Simulation summary

Q: What does r2SCAN on r2SCAN+rVV10 geometries give for reacted SiF4 (split into F3Si (on Si) and F (on Si)) on bare NiSi(010), in the setting Pnma, whose b is the shortest axis (coverage 0.89 per nm²) (remark: the thin slab distorts; the surface is metastable, as it has a lower form; other products may be lower)?
A: The work function of the adsorbate-covered surface is 5.34 eV.